Simulation summary

We ran SevenNet-l3i5 (machine-learned potential) on orthorhombic VMoNi8 [Pmmm, No. 47] and found that its lowest zone-center optical phonon frequency (negative if imaginary) is 43.49 cm-1.